Simulation summary

According to LDA, ScHfRuPt in F-43m has a density of states within about 0.2 eV of the Fermi energy of 0.710 states/eV per atom and a ⟨vF⟩ of 4.679 10⁵ m/s.
According to HSE06, Ti2WNi in P4/mmm has a density of states within about 0.2 eV of the Fermi energy of 0.618 states/eV per atom and a ⟨vF⟩ of 4.740 10⁵ m/s.
At the WC level, β-MgAgSb in P4/nmm shows a density of states within about 0.2 eV of the Fermi energy of 0.139 states/eV per atom.
According to PBEsol, MoRu3Si2 in P4/mmm has a density of states within about 0.2 eV of the Fermi energy of 0.401 states/eV per atom, an orientationally averaged unscreened plasma frequency of 5.617 eV, a Drude plasma frequency for light polarized in the basal plane of 6.427 eV, an intraband plasma energy for polarisation parallel to the c axis of 3.468 eV, a direction-averaged ρλ of 10.60 10⁻¹⁶ Ω m² and a ρ0λ within the basal plane of 8.024 10⁻¹⁶ Ω m².